Calculated properties

According to rev-vdW-DF2, CH3CHCH adsorbed on Cu(111) (remark: this method missed its lab check) has an E_f (vs. CH4(g), H2(g)) of 3.17 eV.

At the RPBE//rev-vdW-DF2 level, the reaction RuCp2* → Ru(cyclo[CCHCHCHCH])(Cp)* + H* on Ru(0001) precovered with 7.5 H per nm² (A = 1.59 nm²) shows a ΔE_TS relative to the clean surface (gas-phase reference for both) of 0.08 eV.

According to r²SCAN-D4/SMD//B3LYP-D4, the aqueous cleavage of the Si-N bond of Si(OPO(OH)2)(OH)2-NHSiH3 (a cluster model of nitride in phosphoric acid) by F⁻ (extra explicit waters: 3, etchant: 1 M, mechanism: associative) (remark: this method missed its lab check) has a ΔG of the reactant complex vs. separated reactants (25 °C) of -44.4 kJ mol⁻¹, a first transition-state free energy with respect to infinitely separated reactants (silicon–fluorine bond formation and hydrogen transfer, 25 °C) of -14.1 kJ mol⁻¹, a ΔG for forming the first intermediate, an adduct, from the separate reactants at 25 °C of -46.2 kJ mol⁻¹, a Gibbs free energy of TS2 (2 H transfers) relative to the separated reactants at 25 °C of -17.8 kJ mol⁻¹, a relative free energy at 25 °C of the adduct formed as the second intermediate, with the sum of the isolated reactants set to zero of -52.7 kJ mol⁻¹ and a free energy of the third transition state (Si-N bond breaking) with respect to the isolated reactants at 25 °C of -44.1 kJ mol⁻¹.

At the PBEsol on rescaled r²SCAN geometries level, a freestanding 2.23-nm-thick (110)-oriented thin film of AlNi [Pm-3m] (11-monolayer film, J ∥ [1-10], 300 K) (remark: not checked against measurements) shows a ballistic electrical conductance per unit transverse length of 26.3 G₀/nm, a conductance per unit cross-section in the ballistic limit of 0.914 ×10¹⁵ S/m², a Sharvin conductance per unit area relative to the bulk value of 0.886 and a σ/σ_bulk in the constant relaxation time approximation with τ = τ_bulk of 0.786.

At the scalar-relativistic PBE0 level, an isolated B⁰–Mg⁰ atom pair (lowest state found, referenced to the free atoms) (remark: not checked against measurements) shows a two-body interaction energy at 0.3 Å separation of 690.6 eV, a two-body interaction energy at 0.35 Å separation of 496.0 eV, a two-body interaction energy at 0.4 Å separation of 360.1 eV, a two-body interaction energy at 0.45 Å separation of 264.3 eV, a two-body interaction energy at 0.5 Å separation of 196.5 eV and a two-body interaction energy at 0.6 Å separation of 113.4 eV.

At the transition-state theory on optB88-vdW//r²SCAN+rVV10 level, the reaction [C2H5O]* + Mo(PhEt)2 → [C2H5O]Mo(PhEt)* + PhEt (Mo(PhEt)2 = bis(ethylbenzene)molybdenum) at a full inhibitor layer of ethanol (bound by EtOH → C2H5O* + ½ H2; 5.9 per nm²) on clean Mo(110) surface (1.54 nm² supercell, gas pressure 10 Pa) (remark: not checked against measurements; from a constrained structure, not a true saddle; with estimated vibrations) shows a log10 of the first-order rate constant for reaction of the adsorbed species, in s⁻¹, at 250 °C of -24.3.

According to rev-vdW-DF2, the conversion of adsorbed CCHCHCHCHC and adsorbed oxygen into adsorbed CCHCHCHCC and adsorbed OH on Ir(111) (remark: this method missed its lab check) has an activation barrier from reactants adsorbed at infinite separation of 1.81 eV.

According to r²SCAN-D4//ωB97X-D3(BJ), gaseous ReO2 (name: rhenium dioxide) has a vertical ionisation energy (VIE) of 9.80 eV.